Calculated properties

Si(111) with one Si-H bond per outermost atom, of which 2.6 per nm² are converted to Si-Br, recoil ejection of Br from the surface, kick along the outward normal to the Br atom, which has 1 Br-Si bond to the surface and is outermost, 1.15 nm² cell at 0 K
functional: r2SCAN meta-GGA
initial length of the Br–Si bond to the surface: 2.25 Å
q_Bader of the kicked Br (before the kick): -0.66 e